Calculated properties

[r2SCAN+rVV10] IrSb2O5 (P21/c): V/N = 12.2 Å³ per atom
[r2SCAN meta-GGA] SnSrC (P21/m): V/N = 25.1 Å³ per atom